Ni3 Rb2 S4 (space group Fmmm), -2.25% [010] uniaxial strain by vdW-DF-cx -> calculated energy band gap 0.58 eV